{"formula": "orthorhombic TlBr", "xc": "a calculation of masses (PBEsol's bands fitted to HSE06's, with spin-orbit coupling)", "assured HSE06 electron DOS effective mass [m_e]": 0.52}
{"formula": "indium chloride InCl", "sg": "No. 63", "xc": "a calculation of masses (PBEsol's bands fitted to HSE06's, without spin-orbit coupling)", "assured HSE06 electron DOS effective mass [m_e]": 0.47}